Simulation summary

α-quartz silica (P3₂21), arsenic atom occupying a silicon lattice site adjacent to a fluorine atom occupying an oxygen lattice site, charge +1, spin 1/2, about C1 symmetry, nucleus: O with 2 Si at 1.64 Å, 2.59 Å from the atom with the most spin; HSE06 hybrid DFT (remark: this charge is never the stable one; the sign means little, as η is near 1); ¹⁷O quadrupole coupling constant -4.68 MHz; asymmetry of the EFG tensor 0.91
Al₃Ru₂ (I4/mmm), vacancy-mediated Al self-diffusion jump, migration path within the Al 4e sublattice, length 2.7 Å, fractional vector [-0.5, -0.5, -0.11]; RPBE + a wind-force scattering model (remark: the same calculation in r2SCAN missed its lab check; its sign is often wrong in transition metals); electromigration wind-force coefficient K, Z*_wind × ρ, with j parallel to the jump vector (negative = force in the direction of electron flow) -115 μΩ·cm